NaNbO6SnSr (No. 4) was studied in r2SCAN+rVV10, where its formation energy per atom equals -2.68 eV/atom.

cadmium orthosilicate (No. 62) was studied in r2SCAN, where its formation energy per atom equals -2.07 eV/atom.

Within r2SCAN, Cu2O5S2Sc2Sr3 (No. 139) is found to have a formation energy per atom of -2.65 eV/atom.

BPd2 (No. 58) was studied in PBEsol, where its formation energy per atom equals -0.30 eV/atom.

Al5Mn3 (No. 123) was studied in r2SCAN, where its formation energy per atom equals -0.24 eV/atom.

Within r2SCAN+rVV10, alpha-copper(I) gallium oxide is found to have a formation energy per atom of -1.54 eV/atom.

CoO32Se8Te7 (No. 1) was studied in r2SCAN, where its formation energy per atom equals -0.87 eV/atom.

Within r2SCAN+rVV10, Cs2F4O2Te (No. 139) is found to have a formation energy per atom of -2.32 eV/atom.

CaO48Sr7Ta16 (No. 8) was studied in r2SCANh, where its formation energy per atom equals -3.31 eV/atom.

zinc blende GeSn was studied in r2SCAN, where its formation energy per atom equals 0.03 eV/atom.

Within r2SCAN+rVV10, N2UZr (No. 166) is found to have a formation energy per atom of -1.84 eV/atom.

Within r2SCAN, Al2InN3 (No. 36) is found to have a formation energy per atom of -1.08 eV/atom.